First-principles data

We ran HSE06 on CdZnCu2Pt4Sc8 (P2/m) (-2.4% biaxial strain in the (001) plane) and found that its theoretical band gap is 0.00 eV.
We ran r2SCAN+D3(BJ) on C6H3I2NSe3 (P-1) (+1.5% uniaxial strain along [010]) and found that its theoretical band gap is 0.46 eV.
When 2H-TaSe2 (P63/mmc) (-2.4% uniaxial strain along [1-100]) is calculated with HSE06+D3(BJ), the theoretical band gap is 0.00 eV. In the lab, unstrained TaSe2 (2H, P63/mmc) shows a band gap of 0 eV (a metal, no gap).
We ran HSEsol on GaSr2SiN (P21/m) and found that its theoretical band gap is 0.56 eV.